Calculated properties

Formula & Space group & System & Method & Heat of solution of tellurium on the nitrogen sublattice [eV] & Heat of solution of tellurium on the nitrogen sublattice at the solubility limit [eV] & Volume change per Te atom substituting for N [Å^3] \\
\hline
TiNbN$_2$ & P4/mmm & isolated Te solute atom & DFT-r2SCAN & 6.12 & 6.74 & 21.2 \\
Ti7TaN8 & Fm-3m & dilute Te solute & DFT-r2SCAN & 7.25 & 7.71 & 21.7 \\
W$_2$N$_3$ & Cm & isolated Te solute atom & DFT-r2SCAN & 4.46 & 4.60 & 12.3 \\